First-principles data

Within r2SCAN+rVV10, rhombohedral Cu6NaSe4 (space group #166) is found to have an E_f of -0.3 eV/atom.
The (30-32) face of hexagonal AgCdY (space group #189) was studied in DFT-PBEsol, where its E_surf equals 1.2 J/m^2.